Computed values

With r²SCAN+U, we obtain for the chromium molybdenum oxide Cr2MoO6 (Pbcn) a density of 5.37 g/cm³ and an energy above competing phases of 27 meV/atom.
With r²SCAN+rVV10, we obtain for CdZn2Sn3N6 (I-4) a density of 6.74 g/cm³, an energy above competing phases of 48 meV/atom and a cohesive energy of 3.72 eV/atom.